DFT results

When the reactant complex (RC) for the ligand-exchange reaction InH(CH3)2 + AlH3 → InH2(CH3) + AlH2(CH3) in the gas phase (multiplicity: singlet) is calculated with ωB97X-D3(BJ), the d(In–C) for the bond broken by the reaction is 2.13 Å, the indium-carbon bond order from Mayer analysis for the bond that the reaction breaks is 1.07, the d(Al–H) for the bond broken by the reaction is 1.72 Å, the aluminum-hydrogen bond order from Mayer analysis for the bond that the reaction breaks is 0.60, the d(In–H) for the bond formed by the reaction is 1.97 Å and the Mayer bond order of the new In–H bond made by the reaction is 0.34.